Crystal & Case & Method & Result \\
\hline
gaseous Co(SiH3)(CO)3⁺ & doublet, cation of: tricarbonyl(silyl)cobalt & ωB97X-D3(BJ) & Co-Si distance 2.392 Å; shortest Co-C distance (center to ligand) 1.852 Å; longest Co-C distance (center to ligand) 1.942 Å; smallest C-Co-C angle 99 degrees; largest C-Co-C angle 161 degrees; smallest C-Co-Si angle 80 degrees \\
gaseous Co(SiH3) & name: (silyl)cobalt & ωB97X-D3(BJ) & Co-Si distance 2.334 Å \\
gaseous Co(SiH3)(CO)2⁻ & doublet, anion of: dicarbonyl(silyl)cobalt & ωB97X-D3(BJ) & Co-Si distance 2.350 Å; Co-C distance (center to ligand) 1.777 Å; C-Co-C angle 138 degrees; C-Co-Si angle 111 degrees \\